Computed values

B3LYP-D4/C-PCM with no outer waters gives Bi(C₂H₃N₃)(OH)(H₂O)₄²⁺ (aq) (pentagonal pyramidal, singlet, ligand bound by 1 ring N, protonated at ring N; ligand, in any protonation state: 1,2,4-triazole) a largest harmonic wavenumber of 3820 cm⁻¹.

DFT (r2SCAN) predicts that interstitial Rh (Rhᵢ) in alpha-Al₂O₃ (net spin moment: 1 μB for charge +2, 2 μB for charge +1) (remark: such values missed their lab check) has an emission FWHM at 0 K for electron capture in charge state +2 of 0.85 eV.